Calculated properties

When Cd2SeTe [Cm] is calculated with DFT (PBE), the calculated band gap is 0.3 eV.
When Fe2 In1 Sb1 [P21, monoclinic] is calculated with DFT (PBE), the DOS within ~0.2 eV of EF is 1.022 states/eV per atom, the spin polarisation of the electronic states near the Fermi level is -53.91 % and the maximum local spin moment is 1.843 Bohr magnetons.